Simulation summary

HfOSe (P213) was studied in the study of doping limits (r²SCAN, against HSE06's band edges), where its p-type doping limit above the valence-band top equals 0.35 eV and its n-type doping limit below the conduction-band bottom equals 0.02 eV.

Cu₂LiAsS₄ (I4̄2m) was studied in the study of doping limits (r²SCAN, against HSE06's band edges), where its p-type doping limit above the valence-band top equals -0.38 eV and its n-type doping limit below the conduction-band bottom equals 0.66 eV.

NaB₁₃C₂ (Imma) was studied in the study of doping limits (r²SCAN, against HSE06's band edges), where its p-type doping limit above the valence-band top equals -0.59 eV and its n-type doping limit below the conduction-band bottom equals 0.34 eV.

Within the study of doping limits (r²SCAN, against HSE06's band edges), SnGeO4 (Cmmm) is found to have a p-type doping limit above the valence-band top of 0.89 eV and a n-type doping limit below the conduction-band bottom of -1.82 eV.

Within the study of doping limits (r²SCAN+rVV10, against HSE06's band edges), CaLiSb (Pnma) is found to have a p-type doping limit above the valence-band top of -1.10 eV and a n-type doping limit below the conduction-band bottom of -0.39 eV.

AlCsSb₄ (Pnma) was studied in the study of doping limits (r²SCAN, against HSE06's band edges), where its p-type doping limit above the valence-band top equals -0.14 eV and its n-type doping limit below the conduction-band bottom equals -0.60 eV.

Ga₅AgSe₈ (P1) was studied in the study of doping limits (r²SCAN+rVV10, against HSE06's band edges), where its p-type doping limit above the valence-band top equals 0.38 eV, its n-type doping limit below the conduction-band bottom equals 0.42 eV and its lower doping limit equals 0.38 eV.

BaCa7Cu8N8 (I-4m2) was studied in the study of doping limits (r²SCAN, against HSE06's band edges), where its p-type doping limit above the valence-band top equals -0.48 eV and its n-type doping limit below the conduction-band bottom equals -0.83 eV.

Hf₂SeS₃ (P3̄m1) was studied in the study of doping limits (r²SCAN+rVV10, against HSE06's band edges), where its p-type doping limit above the valence-band top equals 0.49 eV and its n-type doping limit below the conduction-band bottom equals -1.19 eV.

orthorhombic perovskite potassium niobate was studied in the study of doping limits (r²SCAN, against HSE06's band edges), where its p-type doping limit above the valence-band top equals 1.17 eV and its n-type doping limit below the conduction-band bottom equals -1.09 eV.

alpha-gallium germanium telluride was studied in the study of doping limits (r²SCAN+rVV10, against HSE06's band edges), where its p-type doping limit above the valence-band top equals -0.91 eV and its n-type doping limit below the conduction-band bottom equals 0.03 eV.

GaIn₃Se₃ (Pnnm) was studied in the study of doping limits (r²SCAN, against HSE06's band edges), where its p-type doping limit above the valence-band top equals 0.33 eV and its n-type doping limit below the conduction-band bottom equals 0.10 eV.

Within the study of doping limits (r²SCAN, against HSE06's band edges), AlInSe₂ (C2/c) is found to have a p-type doping limit above the valence-band top of 0.49 eV, a n-type doping limit below the conduction-band bottom of 0.88 eV and a lower doping limit of 0.49 eV.

Within the study of doping limits (r²SCAN, against HSE06's band edges), Hf₂Au₃NaO₆ (C2/m) is found to have a p-type doping limit above the valence-band top of -0.52 eV and a n-type doping limit below the conduction-band bottom of 1.94 eV.

Within the study of doping limits (r²SCAN+rVV10, against HSE06's band edges), Si3SbAs2 (C2/m) is found to have a p-type doping limit above the valence-band top of 0.02 eV and a n-type doping limit below the conduction-band bottom of 0.07 eV.

schiavinatoite (NbBO₄) was studied in the study of doping limits (r²SCAN, against HSE06's band edges), where its p-type doping limit above the valence-band top equals 0.99 eV and its n-type doping limit below the conduction-band bottom equals -0.74 eV.

ZnGeF₆ (zinc hexafluorogermanate) (R3̄) was studied in the study of doping limits (r²SCAN, against HSE06's band edges), where its p-type doping limit above the valence-band top equals 0.50 eV and its n-type doping limit below the conduction-band bottom equals 0.35 eV.

SnSi₉ (I4̄) was studied in the study of doping limits (r²SCAN, against HSE06's band edges), where its p-type doping limit above the valence-band top equals -1.29 eV and its n-type doping limit below the conduction-band bottom equals -1.04 eV.

Within the study of doping limits (r²SCAN+rVV10, against HSE06's band edges), BiSbSeS₂ (Pnma) is found to have a p-type doping limit above the valence-band top of 0.46 eV and a n-type doping limit below the conduction-band bottom of 0.16 eV.

Na3Be2ZnP3 (P-62m) was studied in the study of doping limits (r²SCAN, against HSE06's band edges), where its p-type doping limit above the valence-band top equals -0.43 eV, its n-type doping limit below the conduction-band bottom equals -0.94 eV and its higher doping limit equals -0.43 eV.

Within the study of doping limits (r²SCAN+rVV10, against HSE06's band edges), GaInAs₂ (F4̄3m) is found to have a p-type doping limit above the valence-band top of -0.70 eV and a n-type doping limit below the conduction-band bottom of -0.91 eV.

Within the study of doping limits (r²SCAN+rVV10, against HSE06's band edges), SnSiSe₄ (I4̄) is found to have a p-type doping limit above the valence-band top of -0.03 eV.

Within the study of doping limits (r²SCAN, against HSE06's band edges), Ti₂GeO₆ (P4₂/mnm) is found to have a p-type doping limit above the valence-band top of 1.15 eV and a n-type doping limit below the conduction-band bottom of -0.26 eV.